crystal & symmetry & case & theory & remark & result \\
\hline
amorphous HfO2 with 6.7 OH per nm² & - & reaction O-H* + HfCp2Cl2 → O-Hf(C5H5)2Cl* + HCl (HfCp2Cl2 = dichlorobis(cyclopentadienyl)hafnium) at a full inhibitor layer of acetylacetone (enol) (bound by Hacac + OH* → C5H7O2* + H2O; 3.3 per nm²), 1.19 nm² cell, gas at 10 Pa & transition-state theory on r2SCAN+rVV10 & not checked against measurements; from a constrained structure, not a true saddle; one patch of a glass that a learned potential made; the final products' energy is unknown; with estimated vibrations & log10 of net reaction events per site per second at 150 °C, disregarding competing reactions -34.5; log10 of net reaction events per site per second at 250 °C, disregarding competing reactions -28.0; log10 of net reaction events per site per second at 350 °C, disregarding competing reactions -23.5 \\
amorphous Al2O3 with 7.2 OH per nm² & - & reaction O-H* + AlMe2(OiPr) → O-AlMe2* + iPrOH (AlMe2(OiPr) = isopropoxodimethylaluminium) at a full inhibitor layer of aniline (bound by aniline + OH* → C6H6N* + H2O; 4.5 per nm²), less one molecule per cell,, 1.11 nm² cell, gas at 10 Pa & transition-state theory on r2SCAN+rVV10 & not checked against measurements; an unconfirmed saddle; one patch of a glass that a learned potential made; the slab has a lower form; with estimated vibrations & log10(A / s⁻¹) for the reaction from the adsorbed state at 250 °C 13.1; log10(k/s⁻¹) from the adsorbed state at 250 °C 5.5 \\
hexafluoroacetylacetone (enol) adsorbed on bare Cu(111) & - & coverage 1.14 × 10¹⁴ cm⁻², molecular state & r2SCAN+rVV10 & - & surface distortion energy 0.21 eV; deformation energy of the adsorbate 2.15 eV; interaction energy between the deformed adsorbate and the deformed surface -3.14 eV; change in nonlocal dispersion energy on adsorption -0.77 eV \\
amorphous In-Zn-O with In:Zn = 1:3 & - & Zn atom (bonded to 4 O; 2.47 Å from the defect) at interstitial H (charge +1; as a hydroxyl; nearest metals Zn at 2.3 Å, Zn at 2.3 Å, Zn at 2.5 Å, Zn at 2.5 Å and In at 2.6 Å) & HSE06 on r2SCAN geometries & such values missed their lab check; a learned potential made the glass & ⁶⁷Zn quadrupolar coupling constant C_Q 16.0 MHz \\
gas-phase DI process e⁻ + Sc(SiH$_3$)Cl$_2$ → 2e⁻ + ScCl$_2$⁺ + SiH$_3$ & - & - & r2SCAN-D4//ωB97X-D3(BJ) & not checked against measurements & thermochemical threshold at 0 K 9.25 eV \\
pristine TiN (100) facet & - & surface Ti atom (bonded to 5 N, and to O of the adsorbate; 0.1 Å below the adsorbate-free surface's top heavy atom) beside intact adsorbed HCOOH, adsorbate coverage of 0.86 per nm² & RPBE ΔSCF on r2SCAN+rVV10 geometries & its lab check passed, but had no case like this; its calibration, in a metal, may not carry over; at best metastable, as a reacted form is lower & Ti 2p3/2 XPS peak position on a Fermi-referenced binding-energy scale calibrated with one measured line 454.90 eV \\
In$_4$AsP$_3$ & P$\bar{4}$3m & H in an interstitial position, ordered alloy & DFT-HSE06 & a charge may not be stable; a lower state may be missing & ε(-1/+1) − E$_v$ 1.12 eV; E$_c$ − ε(-1/+1) 0.03 eV \\
first intermediate in the aqueous oxidation of the Ge-S bond of GeH2(OH)-SGeH3 (a cluster model of GeS2) by H2O2 & - & 3 further explicit waters, etchant at 1 mol/L, multistep oxidation; at this point: with the bond whole after the oxidant has split & B3LYP-D4/C-PCM & - & internuclear distance of the scissile Ge–S bond to the leaving group 2.419 Å \\
α-AlF$_3$(01$\bar{1}$2) with one extra AlF$_3$ formula unit & - & reaction Al* + 3 F* + SiBr4(g) → AlF2Br(g) + SiFBr3(g) at the added Al atom (originally bonded to 5 F), A = 1.92 nm² per surface cell & RPBE//r2SCAN+rVV10 & r2SCAN+rVV10 missed its lab check on which materials etch & energy change of the overall reaction per etched atom 1.55 eV \\
amorphous In-Ga-O with In:Ga = 1:2 & - & Ga atom (bonded to 4 O; 3.99 Å from the defect) at an O vacancy (charge 0; the missing O was bonded to 2 In and 2 Ga; nearest metals Ga at 1.5 Å, In at 1.9 Å, In at 2.3 Å, Ga at 2.5 Å and Ga at 3.4 Å) & DFT-r2SCAN & such values missed their lab check; a learned potential made the glass & ⁷¹Ga quadrupole coupling constant (C_Q) 15.9 MHz; EFG asymmetry parameter η 0.48 \\
amorphous phase of InGaZnO$_4$ (3 K/ps quench) & - & In atom (neighbours O at 2.14, 2.14, 2.17, 2.20 and 2.23 Å; nearest metal Zn at 3.13 Å; 2.63 Å from the defect) at interstitial H (charge +1; as a hydroxyl; nearest metals Ga at 2.3 Å, Ga at 2.4 Å, In at 2.6 Å, Ga at 3.0 Å and Ga at 3.0 Å) & LAK on r2SCAN geometries & such values missed their lab check, which had only other elements; a learned potential made the glass & quadrupole coupling constant C_Q of ¹¹⁵In 203 MHz; EFG asymmetry parameter η 0.43 \\
thermal ALD of NiSi2 on Si-terminated NiSi2(111) from NiCp(NO), then SiCl4, then H2 & - & doses: 10 Pa for 2 s then 100 Pa for 10 s then 100 Pa for 10 s, with 5 s purges & a mean-field microkinetic model on optB88-vdW//rev-vdW-DF2 (worse than guessing on published processes) & this model missed its lab check; growth from the precursor alone may be false; the model has no sink for the precursor's carbon, so any that stays limits growth; some by-products' volatility is assumed; saturation is unsure, as dense layers rebuild the surface; no growth of NiSi2, with solid SiO2 favoured; that may be false, as this functional puts deposition too far uphill; not yet steady & net areal density of Ni atoms added per cycle at 300 °C 0.00 atoms/nm²; net areal density of Si atoms added per cycle at 300 °C 0.037 atoms/nm²; net areal density of Ni atoms added per cycle at 400 °C 0.00 atoms/nm²; net areal density of Si atoms added per cycle at 400 °C 0.0091 atoms/nm² \\
reactant complex of the gas-phase oxygen transfer Co(CO)2(NO) + N2O → CoO(CO)2(NO) + N2 & - & spin singlet & ωB97X-D3(BJ) & spin-contaminated & entropy relative to the separated reactants at 298 K and 1 bar -143.4 J/(mol K); r(Co–N) for the extra bond linking the two reactants 2.06 Å; Mayer bond order of the additional Co–N bond between the two reactants 0.26; sum of Hirshfeld atomic charges Σq over the fragment from reactant 1 -0.12 e; magnitude of the net spin population on the first reactant's atoms 0.00 \\
polar orthorhombic (Pca21) ZrO2 with Mg on 6.25% of the cation sites and compensating vacancies on 3.12% of the O sites & - & (001) film at +2% biaxial strain, one quasi-random Zr30Mg2O62 cell, single domain, axis 1 the long one and 3 along the polarization as counted from fluorite & r2SCAN+rVV10 & not checked against measurements & piezoelectric stress constant e33 -1.61 C/m2; piezoelectric stress constant e31 -2.11 C/m2; piezoelectric stress constant e32 -2.02 C/m2; piezoelectric stress constant e15 -0.24 C/m2; piezoelectric stress constant e24 0.71 C/m2 \\
H-covered Si(110) with one adatom bound to each topmost Si & - & etch step (*Si)(*SiH)SiCl2 + HCl(g) → (*SiH)SiCl3 + *SiH (HCl breaking the Si-Si back bond; once the site has reacted with 1 HCl), 1.25 nm² slab model & r2SCAN+rVV10 & - & length of the newly formed Si–Cl bond in the product 2.05 Å; length of the newly formed Si–H bond in the product 1.49 Å \\
RhAl & Pm-3m & free-standing 1.05 nm thick (110) film, 5 atomic layers, with 8 H atoms/nm² adsorbed in an ordered layer on the top face, 300 K, current along [1-10] & DFT-r2SCAN & not checked against measurements & ballistic conductance per unit width G/W 5.29 G₀/nm; ballistic conductance per unit area 0.389 ×10¹⁵ S/m²; (G$_{bal}$/A)/(G$_{bal}$/A)_bulk 0.946; σ/σ$_{bulk}$ in the constant relaxation time approximation with τ = τ$_{bulk}$ 0.747; ballistic conductance normalized to the clean-film value in the same crystallographic direction 1.00 \\
a-SiO$_2$ with a surface OH coverage of 4.1 per nm² & - & reaction O-H* + Si2Cl6 → O-Si(SiCl3)Cl2* + HCl at a full inhibitor layer of (dimethylamino)trimethylsilane (bound by SiMe3(NMe2) + H* → SiC3H9* + C2H7N; 2.8 per nm²), slab cell with a surface area of 1.45 nm² & optB88-vdW//r2SCAN+rVV10 & not checked against measurements; one patch of a glass that a learned potential made; the slab has a lower form & transition-state energy relative to the separated reactants 1.78 eV; surface reaction barrier starting from the adsorbed state 2.51 eV; shift of the transition-state energy by the inhibitor, inhibited less uninhibited surface, each at its best site 1.91 eV; reaction energy from the separated reactants to the adsorbed products 0.49 eV; ΔE$_{rxn}$ (separated reactants → separated products) 0.77 eV \\
wurtzite-phase GaN(0001) layer between two rhodium (111) contacts held at the same potential & - & 8 cation layers thick, fcc Rh strained to match the film, abrupt interfaces, single domain & r2SCAN+rVV10 & this method missed its lab check; includes any change in the interface's bonding & n-type SBH difference between polarization states (away from minus toward the electrode) -0.17 eV; switching-induced shift of the electron injection barrier, extrapolated to a thick film (P away from minus toward the electrode) -0.17 eV; screening length λ$_{eff}$ -0.006 Å \\
the reaction cyclo[C(CH2CH3)CH2CH2CHCH]* → EtCpH* + H* on Al/Ir-terminated IrAl(110) & - & EtCpH: 1-ethylcyclopentadiene & harmonic transition-state theory on rev-vdW-DF2 & this method missed its lab check on barriers; the barrier may be too low, as DFT didn't follow the whole path & log10(k$_1$/s⁻¹), forward step, T = 200 °C 7.6; log10(k$_1$/s⁻¹), forward step, T = 300 °C 8.6; log10(k$_1$/s⁻¹), forward step, T = 400 °C 9.2; log10 of the reverse rate constant in s⁻¹ at 300 °C, per site at unit coverages 1.4 \\
InGaZnO4 (R3m) with Sb on 11.1% of the Zn sites (1.4×10²¹ cm⁻³) & - & crystal with Ga and Zn in separate layers, periodic array of neutral dopants, at the undoped r2SCAN lattice, no spin-orbit coupling & TASK on r2SCAN geometries & not checked against measurements & v$_{doped}$/v$_{undoped}$ (band velocity at the Fermi surface, supercell folding corrected) 0.91; unfolded spectral weight at the Fermi level 83 %; Sb-derived fraction of the band at the Fermi level E$_F$ 3.7 %; fraction of the band on the replaced host atom prior to doping, at the Fermi surface 0.8 % \\
bare W(110) & - & reaction Hf(NMe2)4 → Hf(NMe2)3* + NMe2* (Hf(NMe2)4 = tetrakis(dimethylamido)hafnium) at a full inhibitor layer of iodoethane (bound by EtI → C2H4* + I* + ½ H2; 2.7 per nm²), 1.48 nm² cell, gas at 10 Pa & transition-state theory on rev-vdW-DF2//r2SCAN+rVV10 & not checked against measurements; from a constrained structure, not a true saddle; the inhibitors move aside, over an unknown barrier; the top may be a constrained point on the way into the layer; with estimated vibrations & log10(k/s⁻¹) from the adsorbed state at 250 °C -0.2 \\
gas-phase dissociative electron attachment e⁻ + VO(OMe)2 → VO(OMe)⁻ + OCH3 & - & - & B2GP-PLYP-D3(BJ)//ωB97X-D3(BJ) & not checked against measurements & thermochemical threshold at 0 K 3.34 eV \\
MoO$_2$/Mo(321) & - & - & rev-vdW-DF2 & this method missed its lab check & energy of adsorption (negative = exothermic) -7.70 eV; formation energy referenced to solid Mo and gas-phase H$_2$O and H$_2$ -3.42 eV \\
SiO2 on Si(110) & - & O atom (bonded to 2 Si at 1.59 to 1.72 Å with an angle of 131°; 2.3 Å from the defect's centre; 1.2 Å into the amorphous SiO2 from the interface) at interstitial H (charge -1; 0.1 Å into the Si from the interface) in a stack & HSE06 ΔSCF & atoms' shifts narrowly missed their lab check; one small model of the interface & O 1s BE shift (reference: mean peak position inside the amorphous SiO$_2$, defect absent) -2.31 eV \\